Calculated properties

compound & system & functional & remark & result \\
\hline
gaseous BCl3(PMe3) & name: trichloro(trimethylphosphine)boron & G0W0@ωB97X-D3(BJ)//ωB97X-D3(BJ) & not checked against measurements & vertical ionization energy from occupied level 14 (counted from the HOMO, degenerate levels as one) 23.7 eV; vertical ionization energy from occupied level 15 (counted from the HOMO, degenerate levels as one) 24.0 eV; vertical ionization energy from occupied level 16 (counted from the HOMO, degenerate levels as one) 25.2 eV; vertical ionization energy from occupied level 17 (counted from the HOMO, degenerate levels as one) 25.7 eV \\
gaseous InMe2(dmp) & name: (3-dimethylaminopropyl)dimethylindium (DADI) & G0W0@ωB97X-D3(BJ)//ωB97X-D3(BJ) & not checked against measurements & vertical ionization energy from occupied level 14 (counted from the HOMO, degenerate levels as one) 18.8 eV; vertical ionization energy from occupied level 15 (counted from the HOMO, degenerate levels as one) 20.4 eV; vertical ionization energy from occupied level 16 (counted from the HOMO, degenerate levels as one) 20.7 eV; vertical ionization energy from occupied level 17 (counted from the HOMO, degenerate levels as one) 20.9 eV; vertical ionization energy from occupied level 18 (counted from the HOMO, degenerate levels as one) 22.0 eV; vertical ionization energy from occupied level 19 (counted from the HOMO, degenerate levels as one) 22.5 eV \\